First-principles data

formula & case & method & remark & E_a of the reverse step, with the products adsorbed apart as the reference [eV] \\
\hline
dissociation of adsorbed SiH2Cl2 into adsorbed SiH2Cl and adsorbed Cl on the Si-terminated (111) surface of NiSi2 precovered with 8.7 Cl per nm² & 1.15 nm² cell & RPBE//rev-vdW-DF2 & the surface itself rearranges; the layer rearranges into a higher form than its reference, and a lower one may exist; the barrier may be too high, as the path starts above the reactants' lowest state & 1.24 \\